DFT results

We ran r²SCAN+rVV10 with HSE06 band edges on H at the As position in tetragonal Al₂SbAs (P4̄m2, no. 115) (ordered alloy, at the chemical-potential limit that minimizes the defect formation energy, μ_H = -0.71 eV and μ_As = -1.22 eV referenced to the elements) (remark: the defect may not keep this charge in a larger cell; not checked against measurements) and found that its defect formation energy ΔHD,q (q = -2, EF = EV) is 5.55 eV.
When the complex formed by N at the O position and W at the In position in monoclinic indium gallium zinc oxide (InGaZnO₄) (P2/m, no. 10) (Ga and Zn ordered in rows, charge +1, spin 1/2, on the In site with 6 O at a mean 2.19 Å and the O site with 1 Ga and 3 In at a mean 2.15 Å, about Cs symmetry, nucleus: O with 1 W at 2.02 Å, 1 Zn at 2.04 Å and 2 In at 2.22 to 2.23 Å, 2.02 Å from the atom with the most spin, mean of 2 alike) is calculated with hybrid DFT (HSE06) (remark: sensitive to the k-mesh), the principal component of A(¹⁷O) with the smallest absolute value is 0.90 MHz, the intermediate-magnitude principal value of the ¹⁷O hyperfine tensor is 2.13 MHz, the ¹⁷O A-tensor eigenvalue of largest magnitude is -11.2 MHz and the core contribution to the ¹⁷O Fermi contact term is 1.15 MHz.
When an intermediate complex in the gas-phase insertion reaction of AlF₃ with SiHCl forming Al(SiHClF)F₂ (singlet spin state, has both the bonds the reaction breaks and those it forms, lies off the path) is calculated with PW6B95-D3(BJ)//ωB97X-D3(BJ) (remark: not checked against measurements), the H_rel (298 K, separated reactants as zero) is -111.8 kJ/mol.
When a P atom (bonded to 3 H, and to Hf of the surface) of intact adsorbed PH3 on hydroxylated (001) surface of monoclinic HfO₂ with 7.6 bridging OH groups per nm² (at a coverage of 0.95/nm²) is calculated with r²SCAN ΔSCF on r²SCAN+rVV10 geometries (remark: its lab check passed, but had no case like this), the BE(P 2p3/2) relative to E_vac of the surface prior to adsorption (single-line experimental calibration) is 136.57 eV.